DFT results

## rutile SnO2 (space group P42/mnm), Al on Sn's site, charge 0, spin 1/2, about C2v symmetry, nucleus: Sn with 6 O at 2.06 to 2.11 Å, 4.8 Å from the atom with the most spin
HSE06 results
remark: the isotropic part lacks core polarization
¹¹⁹Sn isotropic hyperfine parameter: 10.3 MHz
anisotropic part (A∥ − a)/2 of the ¹¹⁹Sn hyperfine interaction: 0.41 MHz